crystal & space group & method & result & lab value \\
\hline
MnInO3 & R3 & r²SCAN+U & density 6.36 g/cm³; decomposition energy ΔE$_d$ (compound minus competing phases) 48 meV per atom & - \\
LiFe$_4$VO$_8$ (lithium iron vanadium oxide) & C2/m, #12 & r²SCAN+U & density 4.69 g/cm³; decomposition energy ΔE$_d$ (compound minus competing phases) 8 meV per atom & - \\
Ba$_2$MnUO$_6$ (barium manganese uranium oxide) & Fm$\bar{3}$m, #225 & r²SCAN+U & density 7.22 g/cm³; decomposition energy ΔE$_d$ (compound minus competing phases) -33 meV per atom & - \\
rhombohedral FeF3 & R-3c & r2SCAN & density 3.65 g/cm³; decomposition energy ΔE$_d$ (compound minus competing phases) -258 meV per atom; E$_{coh}$ 4.45 eV per atom & density 3.52 g/cm³ (293 K), cohesive energy 4.25 eV per atom (heats of formation) \\